Heusler MnNi2Sb (Fm-3m, cubic) | r2SCAN | modulus of rigidity (G): 29 GPa | elastic modulus (E): 81 GPa
Na3Cu2FeO6 (sodium copper iron oxide) (C2/m, monoclinic) | r2SCAN+U | modulus of rigidity (G): 79 GPa
FeCo7 (Fm-3m) | r2SCAN | modulus of rigidity (G): 93 GPa | elastic modulus (E): 243 GPa
Ag2P3 (silver phosphide) (C2/m, monoclinic) | r2SCAN | modulus of rigidity (G): 21 GPa | elastic modulus (E): 57 GPa